Calculated properties

r2SCAN+rVV10 run on EuLuAuTe3 [#11] finished: absolute value of the spin moment μ_S at the Eu site (SOC included) = 6.84 μB, net spin magnetic moment including spin–orbit interaction = 6.95 μB per formula unit
r2SCAN+U run on Ba2UNpO6 [P-1] finished: absolute value of the spin moment μ_S at the U site (SOC included) = 1.56 μB, absolute value of the spin moment μ_S at the Np site (SOC included) = 2.47 μB, net spin magnetic moment including spin–orbit interaction = 4.77 μB per formula unit
r2SCAN+rVV10 run on MnIrTe4 [#10] finished: absolute value of the spin moment μ_S at the Mn site (SOC included) = 3.69 μB
r2SCAN run on PuTa4O12 [#139] finished: absolute value of the spin moment μ_S at the Pu site (SOC included) = 3.54 μB